| Crystal | Case | Functional | Remark | Result |
|---|---|---|---|---|
| amorphous hydrogenated carbon (a-C:H) containing 36 at.% hydrogen (C96H54 model) | one NH3 molecule, lowest-energy interstitial site of one cell, centre 2.31 Å from the nearest pristine host atom, shortest nonbonded contact H···H 2.04 Å, static configuration | r²SCAN+rVV10 | the glass is a bond-switching model; for the intact gas, which may also react with the glass | Bader charge of the molecule -0.01 e; longest bond length in the molecule 1.022 Å; largest displacement of an atom of the glass 0.11 Å; strain energy of the glass 0.02 eV |
| methylated silica glass (SiCOH) with three Si atoms per methyl group (simulation cell Si30C10O55H30) | one CO molecule, energetically preferred site in one glass model, centered 3.34 Å from the nearest atom of the unperturbed network, closest approach C–H at 2.93 Å, guest at rest | r²SCAN+rVV10 | the glass is a bond-switching model | Bader charge of the molecule 0.00 e; bond length in the molecule 1.136 Å; largest displacement of an atom of the glass 0.08 Å; strain energy of the glass 0.00 eV |
| amorphous silicon nitride with excess silicon and 13 at.% incorporated H (SiN:H, simulated as Si52N56H16) | one H2O molecule, lowest-energy interstitial site of one cell, centre 1.98 Å from the nearest pristine host atom, shortest nonbonded contact H···H 1.79 Å, static configuration | r²SCAN+rVV10 | the glass is a bond-switching model; for the intact gas, which may also react with the glass | Bader charge of the molecule -0.03 e; longest bond length in the molecule 0.991 Å; largest displacement of an atom of the glass 0.28 Å; strain energy of the glass 0.21 eV |
| Si22C22O33H66 model of organosilicate glass (SiCOH) with a methyl-to-silicon ratio of 1 | one H2 molecule, lowest-energy interstitial site of one cell, centre 2.46 Å from the nearest pristine host atom, shortest nonbonded contact H···H 2.63 Å, static configuration | r²SCAN+rVV10 | the glass is a bond-switching model | Bader charge of the molecule 0.00 e; bond length in the molecule 0.746 Å; largest displacement of an atom of the glass 1.78 Å; strain energy of the glass 0.01 eV |
| porous organosilica glass (SiCOH) with Me/Si = 2/3 (simulation cell: Si27C18O45H54) | one CO2 molecule, energetically preferred site in one glass model, centered 2.5 Å from the nearest atom of the unperturbed network, closest approach C–H at 2.78 Å, guest at rest | r²SCAN+rVV10 | the glass is a bond-switching model | Bader charge of the molecule -0.01 e; longest bond length in the molecule 1.170 Å; largest displacement of an atom of the glass 0.36 Å; strain energy of the glass 0.03 eV |
| amorphous SiOₓ with x = 1.75 (modelled as Si40O70) | one H2 molecule, at one cell's lowest site, centred 3.04 Å from the nearest atom of the undisturbed glass, closest contact H to O 2.78 Å, at rest | r²SCAN+rVV10 | the glass is a bond-switching model | Bader charge of the molecule 0.00 e; bond length in the molecule 0.746 Å; largest displacement of an atom of the glass 0.03 Å; strain energy of the glass 0.00 eV |
| non-crystalline silicon oxycarbide containing 9 atom % C but no H (simulation cell Si42C10O64) | one H2O molecule, energetically preferred site in one glass model, centered 2.67 Å from the nearest atom of the unperturbed network, closest approach H–O at 1.94 Å, guest at rest | r²SCAN+rVV10 | the glass is a bond-switching model; for the intact gas, which may also react with the glass | Bader charge of the molecule 0.00 e; longest bond length in the molecule 0.972 Å; largest displacement of an atom of the glass 0.17 Å; strain energy of the glass 0.11 eV |
| organosilicate glass (SiCOH) with 25% of its bridges as Si-CH2-Si (Si32C16O48H32 model) | one H2 molecule, at the saddle point of the hop through one cell's limiting aperture, a ring window of 7 Si and 7 O atoms, centered 2.48 Å from the closest atom of the undeformed glass, nearest contact H–O 2.25 Å | r²SCAN+rVV10 | the glass is a bond-switching model | Bader charge of the molecule -0.01 e; bond length in the molecule 0.741 Å; largest displacement of an atom of the glass 0.14 Å; strain energy of the glass 0.04 eV |
| phosphosilicate glass (PSG) with P:Si = 1:8 (Si32P4O74 model) | one NO molecule, transition state for passage through the bottleneck of one cell (ring of 9 Si, 1 P and 10 O), centred 2.25 Å from the nearest atom of the undeformed glass, tightest contact N to O at 2.37 Å | r²SCAN+rVV10 | the glass is a bond-switching model; the search can miss sites where the gas takes an electron or reacts | Bader charge of the molecule -0.07 e; share of the free molecule's spin that stays on it 0.97; bond length in the molecule 1.173 Å; largest displacement of an atom of the glass 0.49 Å; strain energy of the glass 0.34 eV |
| a-SiCN:H (39 at.% H, Si36N22C28H54) | one HCl molecule, lowest-energy interstitial site of one cell, centre 2.69 Å from the nearest pristine host atom, shortest nonbonded contact H···H 1.48 Å, static configuration | r²SCAN+rVV10 | the glass is a bond-switching model; for the intact gas, which may also react with the glass | Bader charge of the molecule -0.05 e; bond length in the molecule 1.314 Å; largest displacement of an atom of the glass 0.36 Å; strain energy of the glass 0.04 eV |
| a-SiC:H with 42 at.% H (modeled as Si40C44H60) | one H2 molecule, at the transition state in the bottleneck of one cell, centered 1.23 Å from the nearest atom of the unperturbed glass, shortest contact H···H 1.76 Å | r²SCAN+rVV10 | the glass is a bond-switching model | Bader charge of the molecule -0.02 e; bond length in the molecule 0.743 Å; largest displacement of an atom of the glass 1.10 Å; strain energy of the glass 0.13 eV |
| amorphous HfAl2O5 network | one H2O molecule, energetically preferred site in one glass model, centered 2.1 Å from the nearest atom of the unperturbed network, closest approach H–O at 1.38 Å, guest at rest | r²SCAN+rVV10 | a learned potential made the glass; bonds of the glass change; for the intact gas, which may also react with the glass | Bader charge of the molecule -0.05 e; longest bond length in the molecule 1.053 Å; largest displacement of an atom of the glass 0.42 Å; strain energy of the glass 0.73 eV |
| amorphous SiOCN with 11% H (modelled as Si40O40N18C10H14) | one HCl molecule, at one cell's bottleneck, centred 1.96 Å from the nearest atom of the undisturbed glass, closest contact H to O 2.07 Å, at the transition state | r²SCAN+rVV10 | the glass is a bond-switching model; for the intact gas, which may also react with the glass | Bader charge of the molecule 0.00 e; bond length in the molecule 1.283 Å; largest displacement of an atom of the glass 0.31 Å; strain energy of the glass 0.13 eV |
| amorphous Si4O5N2 | one CO molecule, at one cell's bottleneck, in a ring of 7 Si, 3 N and 4 O atoms, centred 2.12 Å from the nearest atom of the undisturbed glass, closest contact C to O 2.42 Å, at the transition state | r²SCAN+rVV10 | a learned potential made the glass; for the intact gas, which may also react with the glass | Bader charge of the molecule -0.11 e; bond length in the molecule 1.148 Å; largest displacement of an atom of the glass 0.58 Å; strain energy of the glass 0.83 eV |
| fluorosilicate glass (SiOF) with 7 atomic percent fluorine (model composition Si36F8O68) | one HF molecule, energetically preferred site in one glass model, centered 2.65 Å from the nearest atom of the unperturbed network, closest approach H–O at 1.71 Å, guest at rest | r²SCAN+rVV10 | the glass is a bond-switching model | Bader charge of the molecule -0.04 e; bond length in the molecule 0.950 Å; largest displacement of an atom of the glass 0.07 Å; strain energy of the glass 0.06 eV |
| non-crystalline SiBCN with 8 atom % H (represented by Si28B24N54C8H10) | one CO molecule, saddle point at one cell's bottleneck, ring of 7 Si + 2 B + 9 N, center 1.65 Å from the closest atom of the pristine glass, closest contact d(C–H) = 1.93 Å | r²SCAN+rVV10 | the glass is a bond-switching model; for the intact gas, which may also react with the glass | Bader charge of the molecule -0.09 e; bond length in the molecule 1.144 Å; largest displacement of an atom of the glass 0.38 Å; strain energy of the glass 0.17 eV |
| densified amorphous SiO2 | one triplet O2 molecule, at one cell's bottleneck, in a ring of 10 Si and 10 O atoms, centred 1.96 Å from the nearest atom of the undisturbed glass, closest contact O to O 2.38 Å, at the transition state | r²SCAN+rVV10 | the glass is a bond-switching model; the search can miss sites where the gas takes an electron or reacts | Bader charge of the molecule -0.05 e; share of the free molecule's spin that stays on it 0.98; bond length in the molecule 1.225 Å; largest displacement of an atom of the glass 0.49 Å; strain energy of the glass 0.44 eV |
| non-crystalline SiOₓ of composition x = 1.5 (Si44O66 cell) | one H2 molecule, energetically preferred site in one glass model, centered 2.98 Å from the nearest atom of the unperturbed network, closest approach H–O at 2.61 Å, guest at rest | r²SCAN+rVV10 | the glass is a bond-switching model | Bader charge of the molecule 0.00 e; bond length in the molecule 0.747 Å; largest displacement of an atom of the glass 0.02 Å; strain energy of the glass 0.00 eV |
| amorphous Al2SiO5 | one H2O molecule, at one cell's bottleneck, in a ring of 6 Al, 3 Si and 9 O atoms, centred 1.45 Å from the nearest atom of the undisturbed glass, closest contact H to O 1.65 Å, at the transition state | r²SCAN+rVV10 | a learned potential made the glass; bonds of the glass change; for the intact gas, which may also react with the glass; one of the path's saddles is unconfirmed, so the barrier may be too low; a lower path may be missing | Bader charge of the molecule -0.06 e; longest bond length in the molecule 0.995 Å; largest displacement of an atom of the glass 1.44 Å; strain energy of the glass 2.72 eV |
| amorphous SiO2 (OH/Si = 1/6, modeled as Si36O75H6) | one HCl molecule, at the saddle point of the hop through one cell's limiting aperture, a ring window of 10 Si and 10 O atoms, centered 2.24 Å from the closest atom of the undeformed glass, nearest contact H–O 2.12 Å | r²SCAN+rVV10 | the glass is a bond-switching model | Bader charge of the molecule 0.01 e; bond length in the molecule 1.292 Å; largest displacement of an atom of the glass 0.74 Å; strain energy of the glass 0.44 eV |
| amorphous Si2N2O network | one triplet O2 molecule, lowest-energy interstitial site of one cell, centre 2.62 Å from the nearest pristine host atom, shortest nonbonded contact O···O 2.67 Å, static configuration | r²SCAN+rVV10 | a learned potential made the glass; the search can miss sites where the gas takes an electron or reacts | Bader charge of the molecule -0.07 e; share of the free molecule's spin that stays on it 0.97; bond length in the molecule 1.224 Å; largest displacement of an atom of the glass 0.12 Å; strain energy of the glass 0.04 eV |
| BPSG dielectric containing three boron and two phosphorus atoms per 14 silicon atoms (represented by Si28B6P4O75) | one HCl molecule, energetically preferred site in one glass model, centered 2.9 Å from the nearest atom of the unperturbed network, closest approach H–O at 1.61 Å, guest at rest | r²SCAN+rVV10 | the glass is a bond-switching model; for the intact gas, which may also react with the glass | Bader charge of the molecule -0.04 e; bond length in the molecule 1.338 Å; largest displacement of an atom of the glass 1.08 Å; strain energy of the glass 0.15 eV; strain energy that stays once the gas is removed 0.04 eV |
| a-SiCN:H (21 at.% H, Si46N32C26H28) | one triplet O2 molecule, energetically preferred site in one glass model, centered 2.13 Å from the nearest atom of the unperturbed network, closest approach O–H at 2.39 Å, guest at rest | r²SCAN+rVV10 | the glass is a bond-switching model; bonds of the glass change; the search can miss sites where the gas takes an electron or reacts; for the intact gas, which may also react with the glass | Bader charge of the molecule -0.09 e; share of the free molecule's spin that stays on it 0.97; bond length in the molecule 1.231 Å; largest displacement of an atom of the glass 1.46 Å; strain energy of the glass 0.03 eV |
| a-Si:H with 10 at.% H (H12Si108 model) | one CO molecule, energetically preferred site in one glass model, centered 2.63 Å from the nearest atom of the unperturbed network, closest approach O–H at 2.65 Å, guest at rest | r²SCAN+rVV10 | a learned potential made the glass; for the intact gas, which may also react with the glass | Bader charge of the molecule -0.08 e; bond length in the molecule 1.140 Å; largest displacement of an atom of the glass 0.07 Å; strain energy of the glass 0.01 eV |